Simulation summary

compound & symmetry & case & theory & remark & result \\
\hline
ZnO (zinc(II) oxide) & - & pair made of a H interstitial and an O vacancy defect ($\mathrm{H_{i}}$–$\mathrm{Vac_{O}}$), total magnetization (μB): 0 for q = +3, 1 for q = +2, metastable minimum for q = +2 & HISS & one charge is never the lowest (negative U); the pair isn't bound at some charges; such barriers missed their lab check, and real ones can be far lower & classical barrier for hole capture at charge state +2 (configuration-coordinate diagram) 0.26 eV \\
palladium–tellurium neutral-atom pair in isolation & - & ΔE = E$_{pair}$ − ΣE_atom, lowest electronic state identified & scalar-relativistic LDA & not checked against measurements & V(r = 1.4 Å) 41.54 eV; V(r = 1.5 Å) 24.85 eV; V(r = 1.6 Å) 14.11 eV; V(r = 1.8 Å) 2.741 eV; V(r = 2 Å) -1.787 eV; V(r = 2.2 Å) -3.311 eV \\
TiSi2 & Fddd & free-standing 0.47 nm diameter [100] nanowire, with a the shortest axis and c the longest, 6 atoms per repeat, as Ti2Si4, 300 K, current along the wire & PBEsol on rescaled r2SCAN geometries & not checked against measurements; partly reconstructed from the ideal cut; another spin state competes & ballistic conductance G with a rigid -0.2 eV shift of the Fermi level 0.632 G₀; ballistic conductance G with a rigid -0.1 eV shift of the Fermi level 1.18 G₀; ballistic conductance G with a rigid +0.1 eV shift of the Fermi level 1.10 G₀; ballistic conductance G with a rigid +0.2 eV shift of the Fermi level 1.66 G₀ \\
isolated Al adatom on clean Ta-terminated θ-TaN(0001) & - & - & transition-state theory on rev-vdW-DF2 & the same calculation in r2SCAN+rVV10 missed its lab check on barriers & Γ$_{hop}$ per path in the easiest direction at 25 °C 4.4e+09 s⁻¹; Γ$_{hop}$ per path in the easiest direction at 100 °C 1.7e+10 s⁻¹; Γ$_{hop}$ per path in the easiest direction at 250 °C 7.9e+10 s⁻¹ \\